Simulation summary

- InGaZnO4 (amorphous), In atom (bonded to 5 O at 2.07 to 2.27 Å), defect-free, quenched sample 6: DFT (r2SCAN) (remark: such values missed their lab check, which had only other elements; a learned potential made the glass) C_Q (e²qQ/h) of ¹¹⁵In -222 MHz, asymmetry parameter η of the electric field gradient tensor 0.85